| Crystal | Symmetry | Theory | Result |
|---|---|---|---|
| AlInSc2N4 | #166 | DD-r2SCANH | computed E_g (direct) 3.393 eV |
| MgCd3Se3Te | P3m1 | DFT-HSE06 | CBM effective mass 0.13 m₀ |
| NdCd2Mg | #225 | MACE-MPA-0 (machine-learned potential) | ΔH_mix relative to Mg3Nd (Fm-3m) and Cd3Nd (Fm-3m) -89.65 meV/atom |
| Ca4Mg2SSe5 | C2/m | DFT-r2SCAN | formation energy -2.03 eV per atom |